Simulation summary

compound; space group; functional; remark; enthalpy of formation [eV per atom]
InSbSe2Te; R3m; revPBE; doubtful: it includes the strain energy of another functional's geometry; -0.3
Dy₂FeGa₂; #12; PBE; -; -0.4
BiGaN₂; #166; optB88-vdW; -; 0.5
CaAg₂GeO₄; #121; PBE; doubtful: it includes the strain energy of another functional's geometry; -1.3